orthorhombic Ca2LaAu2 (Pmmn, no. 59) by r2SCAN -> wavelength (dip in reflectance) 720 nm, reflectance (dip in reflectance) 61 %
orthorhombic Y4Cu3Zn (Pmmm, no. 47) by r2SCAN -> field gradient Vzz (Zn) 0.28 ×10²¹ V/m², field gradient's asymmetry (Zn) 0.00, quadrupole coupling size (Zn) 0.817 MHz, highest NQR line (Zn) 0.245 MHz
MgCd3Se4 (P-43m) by r²SCAN+rVV10 -> electron density of states mass 0.14 m_e, effective density of conduction states at 300 K 1.3e+18 per cm³, distance to the next conduction band 1.92 eV, hole mass 0.89 m_e, hole density of states mass 2.7 m_e, effective density of valence states at 300 K 1.1e+20 per cm³
monoclinic YScGe2O7 (C2, no. 5) by r2SCAN -> elastic constant (C44) 42.6 GPa, elastic constant (C55) 74.1 GPa, elastic constant (C66) 51.4 GPa, elastic constant (C15) -4.7 GPa, elastic constant (C25) 38.5 GPa, elastic constant (C35) 18.3 GPa
cubic AlCr2S4 (Fd-3m, no. 227) by r2SCAN -> interband ε2 (0.5 eV) 23, interband ε2 (0.75 eV) 10, interband ε2 (1 eV) 1.3, interband ε2 (1.25 eV) 0.19, interband ε2 (1.5 eV) 0.07, interband ε2 (2 eV) 1.6
tetragonal SrCu2Sn2 (I4/mmm, no. 139) by r2SCAN -> mean Bader basin volume (Sr) 19.9 Å³, mean Bader basin volume (Cu) 18.0 Å³, mean Bader basin volume (Sn) 28.3 Å³
tetragonal ScCo2NiC (P4/mmm, no. 123) by r2SCAN -> shear modulus 89.6 GPa, Young's modulus 232 GPa, Poisson ratio 0.29, density 6.79 g/cm³, hydrostatic bulk modulus 188 GPa, universal anisotropy index 0.69
tetragonal ZrRh3In2 (P4/mmm, no. 123) by r2SCAN (remark: elastically unstable) -> density 10.3 g/cm³
Sc3Ga2Al (Cmmm) by r2SCAN -> absorption of a small sphere in water (400 to 700 nm) 13 μm²/μm³, absorption of a small sphere in water (700 to 1350 nm) 3.1 μm²/μm³
orthorhombic Sr2MgAsP (Cmc21, no. 36) by r²SCAN+rVV10 -> gap slope with pressure -30.2 meV/GPa, calculated gap slope with log volume 1.35 eV, hydrostatic bulk modulus 44.8 GPa
Ti4AuSnC2 (P-6m2) by r2SCAN -> formation energy -0.8 eV/atom
orthorhombic YAu3Al2 (Cmmm, no. 65) by r2SCAN -> reflectance (450 nm) 51 %, reflectance (550 nm) 48 %, reflectance (633 nm) 51 %, reflectance (650 nm) 52 %
orthorhombic Hf3CoN (Cmcm, no. 63) by r2SCAN -> volume 15 Å³/atom
tetragonal Sc2MgMnC (P4/mmm, no. 123) by r2SCAN -> volume 17 Å³/atom
rhombohedral Li4CaAs2 (R-3m, no. 166) by HSE06 -> calculated band gap 1.6 eV
monoclinic Ca2MgGa2 (C2/m, no. 12) by r2SCAN -> plasma frequency 3.64 eV, rms Fermi velocity 4.41 ×10⁵ m/s, resistivity times mean free path 17.7 ×10⁻¹⁶ Ω m², lowest plasma frequency 3.06 eV, highest plasma frequency 4.14 eV, resistivity times mean free path along best axis 13.5 ×10⁻¹⁶ Ω m²
orthorhombic Sc6Rh2Ga (Immm, no. 71) by r2SCAN -> resistivity times mean free path along worst axis 41.4 ×10⁻¹⁶ Ω m²
orthorhombic Na6FeF8 (Immm, no. 71) by r²SCAN+U -> formation energy -2.9 eV/atom
rhombohedral Ti2Ni3Zn2 (R-3m, no. 166) by r2SCAN -> colour CIELAB (L*) 75, colour CIELAB (a*) 1, colour CIELAB (b*) -1, colour CIELAB (C*) 1
Sc4SiTe (C2/c) by r2SCAN -> largest spin moment within a sphere 0.34 μB
hexagonal TaWGe (P-62m, no. 189) by r2SCAN -> mean Bader charge (Ta) 1.10 e, mean Bader charge (W) -0.13 e, mean Bader charge (Ge) -0.97 e
ScPO4 (Cmcm) by r²SCAN shifted to the HSE06 gap -> refractive index at long wavelengths 1.74, electronic permittivity 3.02, refractive index at 589 nm 1.76, birefringence at long wavelengths 0.088, birefringence at 589 nm 0.095, Abbe number 53
monoclinic Ba2PbWO6 (C2/m, no. 12) by r²SCAN+SOC -> valence spin splitting 0.00 meV, valence spin splitting coefficient α 0.00 eV Å, conduction spin splitting 0.00 meV, conduction spin splitting coefficient α 0.00 eV Å
Sr3Rh2Sb4 (C2/m) by r²SCAN+rVV10 -> wavelength (dip in reflectance) 420 nm, reflectance (dip in reflectance) 37 %
spinel Co3Se4 (Fd-3m, no. 227) by r2SCAN -> field gradient Vzz (Se) 1.80 ×10²¹ V/m², field gradient's asymmetry (Se) 0.00
tetragonal Sr2Pd3AlGe4 (P-4m2, no. 115) by r2SCAN -> shear modulus 30.9 GPa, Young's modulus 83.1 GPa, Poisson ratio 0.34, density 6.77 g/cm³, hydrostatic bulk modulus 87.6 GPa, universal anisotropy index 0.17
cubic NbCoCuGa (F-43m, no. 216) by r2SCAN -> volume 13 Å³/atom
monoclinic C6H16Cu2F4N2O6P2 (P21/c, no. 14) by HSE06 -> calculated least direct gap 4.99 eV
rhombohedral Pd3Zn4 (R-3m, no. 166) by r2SCAN -> plasma frequency 6.70 eV, rms Fermi velocity 8.22 ×10⁵ m/s, resistivity times mean free path 9.51 ×10⁻¹⁶ Ω m², lowest plasma frequency 6.48 eV, highest plasma frequency 6.81 eV, resistivity times mean free path along best axis 9.23 ×10⁻¹⁶ Ω m²
orthorhombic CaMn2Al10 (Cmcm, no. 63) by r2SCAN -> calculated band gap 0.0 eV
trigonal TlCaMnCl6 (P-3, no. 147) by r²SCAN+U+rVV10 -> electron mass (in the ab plane) 4.5 m_e, electron mass (along c) 4.9 m_e
tetragonal Ni15ZnSi4 (P4/mmm, no. 123) by r2SCAN -> states at the Fermi level 0.54 per eV per atom